At the WC level, P substituting for N (site 4 of 4) in In5GaN6 (space group R3) (1 in 12) (remark: doubtful: it includes the strain energy of another functional's geometry) shows a substitution energy of 0.62 eV.
At the DFT (PBEsol) level, As at the P position (site 1 of 8) in rhombohedral Ga3Al3B2P8 (space group R3m, no. 160) (site fraction 1/24) shows a substitution energy of 0.11 eV.
According to DFT (PBEsol), Au at the Cd position (site 1 of 2) in tetragonal Mg5Cd3S8 (space group P-4, no. 81) (site fraction 1/6) (remark: doubtful: the cell isn't fully relaxed) has a substitution energy of 2.47 eV.
At the LAK level, Br substituting for O in MgAl2O4 (space group I41/amd) (1 in 16) (remark: doubtful: it includes the strain energy of another functional's geometry) shows a substitution energy of 9.86 eV.
At the HSE06 hybrid DFT level, Nb at the Zr position (13-fold site) in tetragonal Zr3AgZn2 (space group P4/mmm, no. 123) (site fraction 1/12) (remark: doubtful: it relaxed to a cell whose proportions differ from the given one's by over 8%) shows a substitution energy of 1.02 eV.
At the MS-B86bl level, Br substituting for Se in Sc2SeS (space group P63/mmc) (1 in 8) (remark: doubtful: it includes the strain energy of another functional's geometry) shows a substitution energy of 1.58 eV.
According to rev-vdW-DF2, Ir at the Si position in tetragonal Hf3Si2 (space group P4/mbm, no. 127) (site fraction 1/12) (remark: doubtful: it includes the strain energy of another functional's geometry) has a substitution energy of 0.72 eV.
According to optPBE-vdW, Pt at the Pd position (site 1 of 2) in orthorhombic Pd2In (space group Pnma, no. 62) (site fraction 1/16) (remark: doubtful: it includes the strain energy of another functional's geometry) has a substitution energy of 0.12 eV.